First-principles data

Calculations on lead thiohypodiphosphate (space group No. 14) with AMSET without the carriers' screening of phonons (r²SCAN's bands fitted to HSE06's, with spin-orbit coupling) yield a share of polar phonons in the pure crystal's scattering of holes at 600 K of 99 %, a ratio of the best axis's peak power factor with holes at 600 K by AMSET to the worst axis's at that doping of 1.9, a peak power factor with holes at 600 K by AMSET along the best axis of 4.0 μW/(cm K²), a conductivity with 10¹⁹ holes per cm³ at 600 K by AMSET of 2 S/cm and a mobility with 10¹⁹ holes per cm³ at 600 K by AMSET of 1 cm²/(V s).

Calculations on GaMg₂AgS₄ (space group No. 121) with AMSET without the carriers' screening of phonons (r²SCAN's bands fitted to HSE06's, with spin-orbit coupling) yield a share of polar phonons in the pure crystal's scattering of holes at 600 K of 93 %, a ratio of the best axis's peak power factor with holes at 600 K by AMSET to the worst axis's at that doping of 2.8, a peak power factor with holes at 600 K by AMSET along the best axis of 6.4 μW/(cm K²), a conductivity with 10¹⁹ holes per cm³ at 600 K by AMSET of 1 S/cm and a mobility with 10¹⁹ holes per cm³ at 600 K by AMSET of 1 cm²/(V s).